First-principles data

According to DFT-r2SCAN, zinc sulphide [F-43m, cubic] (in tension along [110], other stresses relaxed) (remark: this method missed its lab check) has an ideal tensile strength (ITS, first local maximum in true stress) of 11.9 GPa and an ideal strength normalized by Young's modulus of 0.120.

At the DFT-PBEsol level, Ru [Fm-3m] (under a constant hydrostatic tension of 2 GPa, in tension along [111], other stresses relaxed, stress and strain counted from the hydrostatic state) (remark: not checked against measurements; in r2SCAN an instability sets in before the peak) shows an ideal tensile strength (ITS, first local maximum in true stress) of 52.8 GPa and an engineering strain at the peak of the tensile stress–strain curve of 20 %.

At the DFT-r2SCAN level, interstitially dissolved N at the Σ5 (310)[001] symmetric tilt GB of fcc Cu (one N atom per 0.20 nm² of boundary, pulled along its normal at 0 K with the lateral lattice held, 40-site bicrystal 3.6 Å across at its narrowest with boundaries 12 Å apart) (remark: not checked against measurements; usually a few % past an instability) shows a peak normal stress σ_max in an ab initio tensile test of 12.7 GPa.

According to DFT-PBEsol, vanadium carbide [Fm-3m, cubic] (in tension along [111], other stresses relaxed) (remark: the same calculation in r2SCAN missed its lab check; in r2SCAN an instability sets in before the peak) has an ideal tensile strength (ITS, first local maximum in true stress) of 82.0 GPa.